Computed values

a-SiO<sub>2</sub> with an OH site density of 4.1 sites/nm², reaction [CH3O3S]* + Ru(EtCp)2 → EtCp* + [CH3O3S]Ru(EtCp) (Ru(EtCp)2 = bis(ethylcyclopentadienyl)ruthenium) at a full inhibitor layer of methanesulfonic acid (bound by MeSO3H + OH* → CH3SO3* + H2O; 3.4 per nm²), 1.45 nm² surface unit cell, gas-phase pressure of 10 Pa
functional: transition-state theory on HSE06-D3(BJ)//r2SCAN+rVV10
remark: not checked against measurements; from a constrained structure, not a true saddle; one patch of a glass that a learned potential made; the constraint may raise the top; the slab has a lower form; with estimated vibrations
log10 of the net rate per site in s⁻¹, ignoring competing reactions (150 °C): -41.8
log10 of the net rate per site in s⁻¹, ignoring competing reactions (250 °C): -34.5
log10 of the net rate per site in s⁻¹, ignoring competing reactions (350 °C): -29.4